Computed values

According to LDA, the (100) facet of B27 TiSi (6.4 Å thick film) has an E$_{vac}$ − E$_{F}$ of 3.2 eV. According to rev-vdW-DF2, a two-dimensional structure of AgP$_{2}$VSe$_{6}$ in C2, #5 (thickness 1 layer) (remark: doubtful: the cell's symmetry or starting geometry may have kept it from a lower structure) has an E$_{vac}$ − E$_{F}$ of 5.2 eV. At the LDA level, the (110) facet of MnAu$_{4}$ in I4/m, #87 (13.7 Å thick film) shows an E$_{vac}$ − E$_{F}$ of 5.1 eV. At the PBE level, the (110) facet of alpha-Bi$_{2}$Pd (8.2 Å thick film) shows an E$_{vac}$ − E$_{F}$ of 4.1 eV.